| compound | space group | functional | result |
|---|---|---|---|
| BaAgGe | P-6m2 | LDA | atomic volume 27 Å³ per atom |
| HgZn3SeTe3 | R3m | GGA-PBEsol | bulk modulus B 50 GPa |
| AgScSO5 | C2/c | r2SCAN+D3(BJ)-ATM | conduction-band effective mass 0.60 mₑ |
| Sc2BiSbSe4Te2 | Cm | HSE06+D3(BJ) | formation energy per atom -1.1 eV/atom |